Formula; Case; Theory; Remark; ⁷¹Ga QCC (C_Q) [MHz]; Quadrupolar asymmetry parameter ηQ
amorphous InGaZnO4 of low density (4.75 g/cm³); "Ga atom (neighbours O at 1.84, 1.85 and 1.86 Å; H at 1.54 Å; nearest metal Zn at 2.75 Å; 1.54 Å from the defect) at an O vacancy holding one H (charge -1; as H on metal; the missing O was bonded to 1 In, 1 Ga and 1 Zn; nearest metals In at 1.7 Å, Zn at 1.8 Å, Ga at 2.3 Å, In at 3.7 Å and In at 4.2 Å)"; LAK on r2SCAN geometries; "such values missed their lab check; a learned potential made the glass; metals trap two of the electrons, and in HSE06 such forms are almost never as stable as charge +1"; -23.8; 0.63